Nb4N3 (No. 139), fluorine trapped by the nitrogen vacancy, the lowest of the inequivalent N sites by r2SCAN+rVV10 on rescaled r2SCAN geometries (remark: not checked against measurements; the lowest interstitial has a host atom off its site, which may take a high barrier to reach) → log₁₀ cv for 50% F trapping at 100 °C (cv in vacancies per host atom) -13.1, log₁₀ cv for 50% F trapping at 400 °C (cv in vacancies per host atom) -7.2, log₁₀ cv for 50% F trapping at 800 °C (cv in vacancies per host atom) -4.4
the second transition state in the aqueous cleavage of the Si-Si bond of SiH(SiH3)2-SiH3 (a cluster model of silicon) by OH⁻, 1 further explicit water, etchant at 1 mol/L, associative path; at this point: Si-Si breaks by B3LYP-D4/C-PCM → interatomic distance r(Si-Si) for the bond to the departing group 2.714 Å, imaginary-mode frequency νi (magnitude) 112 cm⁻¹
monoclinic ZrO2, point defect Be_Zr, charge 0 by r²SCAN (remark: such values missed their lab check; metastable, as the same atoms form a lower defect) → O 1s binding energy shift relative to defect-free bulk in the initial-state approximation (single atom 1.7 Å from the defect centre) -0.09 eV, oxygen 1s initial-state core-level shift (CLS) in binding energy with respect to the pristine crystal, for the one atom with the lower value among 2 inequivalent types 1.8 Å from the center of the defect -0.15 eV, initial-state O 1s core-level shift (CLS, binding-energy scale) from pristine bulk for one atom in the shell 1.8 Å from the defect center, higher in value of the shell's 2 site classes 0.04 eV, O 1s binding energy shift relative to defect-free bulk in the initial-state approximation (single atom 2.3 Å from the defect centre) 1.45 eV, O 1s binding energy shift relative to defect-free bulk in the initial-state approximation (single atom 2.4 Å from the defect centre) 1.96 eV, O 1s binding energy shift relative to defect-free bulk in the initial-state approximation (single atom 2.7 Å from the defect centre) -0.55 eV
H transfer from adsorbed CH2CHCH2 to the Ni/Si-terminated NiSi(010) surface (unit cell with b < a < c) to give CH2CHCH* and H* by RPBE//rev-vdW-DF2 (remark: not checked against measurements) → ΔE_rxn (species adsorbed separately) 0.17 eV
pristine W(110), ordered monolayer of the phosphonic acid C11H23O3P (R-PO(OH)2 → RPO3H* + ½ H2, R = undec-10-enyl) by rev-vdW-DF2 (remark: not checked against measurements; a small difference, which magnifies errors) → grafting energy per additional molecule between grafting densities of 3.54 and 4.04 nm⁻² (negative = favourable) -3.8 eV, grafting energy per additional molecule between grafting densities of 4.04 and 4.72 nm⁻² (negative = favourable) -4.7 eV
cleavage of a bond to Cl in SiCl2N(C(CH3)(NCH3))(CH3)* forming SiClN(C(CH3)(NCH3))(CH3)* and Cl* on CoSi2(110) terminated by a mixed Co/Si layer by RPBE//rev-vdW-DF2 (remark: not checked against measurements) → ΔE_rxn (species adsorbed separately) -0.12 eV
AlN, Sc_Al–Y_Al complex, charge -1, spin 1/2, about C1 symmetry, nucleus: Sc with 4 N at 2.04 to 2.11 Å, part of the defect and with the most spin by HSE (remark: transition-metal guests' couplings missed their lab check; the orbital term is left out, and may be large) → a_iso(⁴⁵Sc) 58.7 MHz, axial anisotropic part b of the scandium-45 hyperfine tensor (A∥ = a + 2b) 33.7 MHz
gaseous VH(OEt)3, name: triethoxohydridovanadium by ωB97X-D3(BJ) → centre-to-ligand V–H distance 1.627 Å, smallest vanadium–oxygen internuclear separation (central atom to ligand) 1.748 Å, longest V(center)–O(ligand) distance 1.777 Å, smallest H–V–O valence angle 100 °, max. bond angle H-V-O 105 °, smallest O–V–O bond angle 110 °
amorphous Si2N2O with 1.7 NH2, 3.4 OH and 3.4 NH per nm², surface N atom (bonded to 2 H and Si, and to C of the adsorbate; donating an H bond to N; 0.6 Å below the adsorbate-free surface's top heavy atom) beside intact adsorbed acetone, coverage 0.85 per nm² by r2SCAN on r2SCAN+rVV10 geometries (remark: one small patch, and a learned potential made the glass; the surface is metastable, as it has a lower form) → initial-state Bader charge of N (no core hole) -1.33 e, N Bader charge (core-hole state, incl. hole charge) -1.36 e
Ir (Fm-3m), solute In on the (111) surface, unreconstructed, with the B step (close-packed, with a triangular microfacet), on the vicinal (332) surface with terraces 12.5 Å wide, one In per 8.1 Å of step, with In as an adatom on the terrace, in an hcp hollow by GGA-PBEsol (remark: converged only to about 0.04 eV) → work function change relative to the clean surface -0.48 eV
Ti/Mo(211) (single adatom) by transition-state theory on PBEsol with r2SCAN+rVV10's prefactor (remark: the same calculation in r2SCAN+rVV10 missed its lab check on barriers) → rate constant k_hop(25 °C) per path, easiest direction 260000 s⁻¹, rate constant k_hop(100 °C) per path, easiest direction 6.9e+06 s⁻¹, rate constant k_hop(250 °C) per path, easiest direction 2.8e+08 s⁻¹, rate constant k_hop(400 °C) per path, easiest direction 2.2e+09 s⁻¹
Si0.5Ge0.5(100) with all dimers as OH–Si–Ge–H, alternating in orientation along the row, C atom (in C5H13AlO; bonded to H, O and 2 C) of reacted AlMe2(OiPr) (turned into C5H14AlO2 (with OH from the slab, on Si)), coverage 0.82 per nm² by r2SCAN ΔSCF on r2SCAN+rVV10 geometries (remark: not checked against measurements; one random arrangement of the alloy; other products may be lower; less sure, as electrons probably drifted into a level that the hole pulls down) → C 1s core-level shift with respect to C bound to H, O and 2 C in gas-phase dimethylaluminum isopropoxide -0.87 eV, screening contribution to the C 1s CLS vs. C bonded to H, O and 2 C in gas-phase Me2AlOiPr -1.69 eV
amorphous In-Zn oxide (In:Zn = 5:1), In atom (bonded to 6 O; 2.72 Å from the defect) at interstitial H (charge -1; as a hydroxyl; nearest metals Zn at 2.5 Å, Zn at 2.6 Å, In at 2.7 Å, In at 2.7 Å and In at 2.8 Å) by r²SCAN (remark: such values missed their lab check, which had only other elements; a learned potential made the glass; it may ionize in a larger cell; metals trap two of the electrons, and in HSE06 such forms are almost never as stable as charge +1) → quadrupole coupling constant C_Q of ¹¹⁵In 144 MHz, EFG asymmetry parameter η 0.69
rutile TiO2 (P42/mnm), Os on Ti's site, net spin 1 μB at charge +3 and 2 μB at charge +2 by DD-r2SCAN (remark: depends on the cell's size; the host also self-traps holes; such barriers missed their lab check, and real ones can be far lower) → classical thermal barrier for hole capture from the 1D configuration-coordinate model, starting charge state +2 0.07 eV, Marcus hole-capture barrier, q = +2 0.07 eV
γ-InSe:P (R3m) with 6.25% of Se replaced by P (1.1 × 10^21 cm^-3), bulk layered crystal, periodic array of neutral dopants, site beside 3 In (in its layer's lower half, along z), at the undoped r2SCAN+rVV10 lattice, site symmetry 3m by r2SCAN+rVV10 (remark: not checked against measurements; another form is close in energy, and other methods may prefer it) → ⟨dNN⟩ around P 2.505 Å, deviation of the phosphorus position from the ideal site 0.02 Å, mean NN distance dNN of the replaced atom (undoped host) 2.645 Å, mean lattice strain Δa/a on cell relaxation -0.378 %, (c − c₀)/c₀ expected on cell optimisation -2.150 %, in-plane lattice strain (⊥ c) on relaxing the cell 0.508 %
fluorine substituting for oxygen in amorphous indium gallium zinc oxide (In:Ga:Zn = 3:1:2), at an O site originally bonded to Zn at 1.94 Å, Ga at 1.95 Å, Zn at 2.06 Å, In at 2.24 Å, Fermi level at the conduction band minimum, against ½F2 and ½O2 by HISS (remark: a learned potential made the glass; not checked against measurements; one site in one model; may include the glass's own relaxation; includes a lasting rearrangement of the glass) → E_f (q = +1) -1.10 eV
the gas-phase protolysis SiBr4 + CH3SH → SiBr3SCH3 + HBr by transition-state theory with Eckart tunneling on PBE0-D3(BJ)//ωB97X-D3(BJ) (remark: the same calculation in ωB97M-V missed its lab check on rates; part of the path wasn't followed, so the barrier may be higher) → log₁₀[k∞(100 °C)/(cm³ molec⁻¹ s⁻¹)] -27.2, log₁₀[k∞(200 °C)/(cm³ molec⁻¹ s⁻¹)] -24.5, log₁₀[k∞(300 °C)/(cm³ molec⁻¹ s⁻¹)] -22.7, log₁₀[k∞(400 °C)/(cm³ molec⁻¹ s⁻¹)] -21.3
atomic N adsorbed on Al/Co-terminated CoAl(110) precovered with 14.3 Al per nm², 0.91 nm² cell by rev-vdW-DF2 (remark: this method missed its lab check on clean surfaces; the surface itself rearranges) → formation energy relative to NH3(g) and H2(g) -0.93 eV, ΔΔE_ads vs. clean surface (positive = weaker binding) -0.98 eV
amorphous oxide of In and Ga in the atomic ratio 1:5, O atom (neighbours Ga at 1.88 Å (which has 4 O), Ga at 1.90 Å (4 O), Ga at 1.93 Å (4 O); 3.81 Å from the defect) at an O vacancy (charge +2; the missing O was bonded to 3 Ga; nearest metals Ga at 1.7 Å, Ga at 2.1 Å, Ga at 2.2 Å, Ga at 2.5 Å and Ga at 3.3 Å) by HSE06 ΔSCF on r2SCAN geometries (remark: not checked against measurements; a learned potential made the glass; without the cell's charged background, about 0.2 eV higher per unit of positive charge) → oxygen 1s core-level binding energy minus its mean value in the film without defects 0.83 eV
HfO2 (Pca21), Sc on Hf's site next to Si on Hf's site, charge -2, C1 symmetry, atom: the defect's Si, with 3 O as neighbours by r²SCAN → largest principal self-force constant with all other atoms frozen 30.0 eV/Å², intermediate principal value of the onsite force-constant tensor Φii (all other atoms clamped) 27.6 eV/Å², self-force constant along the softest principal axis with the rest of the lattice frozen 18.7 eV/Å²
CuAl2 (No. 140), random distribution of Ar on the Al sublattice, 6.2 per 100 lattice sites, or 9% of the Al sites, atoms at rest, averaged over directions by PBEsol + Kubo-Greenwood (remark: the lattice partly rebuilt itself on relaxing; a cell changed shape, which a film might not allow; not fully relaxed) → residual (zero-temperature) resistivity 60.7 μΩ cm, residual resistivity per unit defect concentration 9.8 μΩ cm per % of sites
rutile GeO2 (No. 136), point defect Ni_Ge, net spin 0 μB at charge 0 and 1 μB at charge -1 by HISS (remark: this method missed its lab check) → charge-state transition level (0/-1) referenced to the VBM 1.39 eV, charge-state transition level (0/-1) under the CBM 3.65 eV
reaction Al(CH3CH(CH2)CH3)(Me-amd)* → Al(CH3CH(CH2)CH3)* + Me-amd* on Al-terminated Ni2Al3(10-11), Me-amd: N,N'-dimethylacetamidinate by r2SCAN+rVV10//rev-vdW-DF2 (remark: the same calculation in rev-vdW-DF2 missed its lab check; DFT didn't follow the whole path) → forward barrier Ea,fwd, referenced to the adsorbed reactant 0.93 eV
bare tetragonal SrTiO3(001), SrO-ended, ordered monolayer of the thiol C12H26S (R-SH → RS* + H*, R = dodecyl, H* on a surface anion) by BEEF-vdW on rev-vdW-DF2 geometries (remark: not checked against measurements; a small difference, which magnifies errors; at one density or more, protons moved, so the layer isn't quite the equation's product) → grafting energy per additional molecule between grafting densities of 3.30 and 4.95 nm⁻² (negative = favourable) -1.3 eV
TiSi (Pnma), Y on Si's site, rich limits set by the pure elements or spontaneous vacancies, ignoring other compounds by PBEsol on r2SCAN geometries (remark: not checked against measurements) → heat of solution of bulk yttrium at the Ti-rich limit 2.89 eV, heat of solution of bulk yttrium at the Si-rich limit 4.60 eV
δ-ZnCl2(100) surface, reaction Zn(py)* + pyridine(g) → Zn(py)2* (py = pyridine) at a top Zn atom (originally bonded to 4 Cl), 1.82 nm² cell by r2SCAN+rVV10 (remark: not checked against measurements) → ligand uptake energy (negative = exothermic) -0.90 eV
GaN, Be_Ga–V_Ga complex, charge -1, spin 3/2, about C1 symmetry, nucleus: Ga with 4 N at 1.93 to 1.97 Å, 1.93 Å from the atom with the most spin by PBEsol on HSE06 geometries → CQ(⁶⁹Ga) -10.9 MHz, site spin magnetisation (Voronoi-cell integration) 0.001 electrons
fluorinated (-111)-oriented slab of monoclinic ZrO2 with 18.0 × 10¹⁴ fluorine atoms per cm², reaction Zr* + 4 F* + 4 NH3(g) → Zr vacancy + Zr(NH2)4(g) + 4 HF(g) at a top Zr atom (originally bonded to 6 F; already out on the surface, 6.4 Å from its lattice site), in a rebuilt form of the surface, 1.33 nm² cell by ωB97M-V//r2SCAN+rVV10 (remark: r2SCAN+rVV10 missed its lab check on which materials etch; the surface has many rebuilt forms, and lower ones may exist; the surface is metastable, as it has a lower form) → ΔE_overall per atom removed 7.65 eV
amorphous In-Ga-Zn-O (In:Ga:Zn = 4:1:1), O atom (bonded to 3 In; 3.13 Å from the defect) at interstitial H (charge -1; as H on metal; nearest metals Zn at 1.7 Å, In at 1.9 Å, In at 3.1 Å, Zn at 3.2 Å and In at 3.2 Å) by r²SCAN (remark: not checked against measurements; a learned potential made the glass; usually not the lowest form at this charge; without the cell's charged background, about 0.2 eV higher per unit of positive charge; with the core hole its sign may differ) → O 1s XPS binding energy shift (initial-state approximation) referenced to the mean of all O sites in the defect-free film -0.07 eV, initial-state ΔBE(O 1s) vs. the same atom without the defect 0.21 eV
the reaction Mo(NH3)(PF3)3* → Mo(NH2)(PF3)3* + H* on Mo/N-terminated β-Mo2N(001) by optB88-vdW//rev-vdW-DF2 (remark: this method puts whole depositions too far uphill) → ΔE_rxn (species adsorbed separately) -1.23 eV
fluorinated β-Ga2O3(010), with 11.6 F per nm², ligand transfer F* + B(OCH3)3 → OCH3* + BF(OCH3)2, which hands OCH3 to a top Ga atom (originally bonded to 3 F and 2 O), 1.37 nm² cell by HSE06-D3(BJ)//r2SCAN+rVV10 (remark: not checked against measurements; the surface is metastable, as it has a lower form) → initial-state adsorption energy E_ads (negative values indicate binding) -1.85 eV, ΔE (separated reactants → separated products) -0.20 eV, energy change from the separated reactants to the products as adsorbed, desorption not included -0.38 eV, energy of the desorbed gaseous product relative to its adsorbed state 0.19 eV, energy of reaction from isolated reactants to desorbed products, with the surface in its most stable structure found -0.37 eV
RuTi (No. 221), vacancy-mediated Nb diffusion, on Ru's site, paired with a vacancy of Ru by r²SCAN (remark: a structure wasn't relaxed in its final electronic state) → Bader charge of Nb in the lowest-energy configuration -0.28 e, Nb magnetic moment in the lowest-energy configuration 0 Bohr magnetons, ΔV_rel (ground state) 0.7 Å3, shortest Nb-Ti distance in the lowest-energy state 2.66 Å, shortest Nb-Ru distance in the lowest-energy state 3.10 Å